Computed values

Compound; Space group; Functional; Formation enthalpy [eV per atom]
La2ZrPt3Si4; P-4m2; r2SCAN; -1.12
ScIn2I5; Cm; r2SCAN+rVV10; -0.88
MgCoAs2O7; P2_1/c; r2SCAN+U; -1.79
Ag4Sb; I4/m; r2SCAN; 0.05